{"compound": "reaction TaCl4(g) + e⁻ → TaCl3(g) + Cl⁻(g)", "method": "ωB97M-V//ωB97X-D3(BJ)", "remark": "not checked against measurements; a ground state's spin is unsure; spin-contaminated", "thermodynamic energy threshold E_thr at 0 K [eV]": 0.68}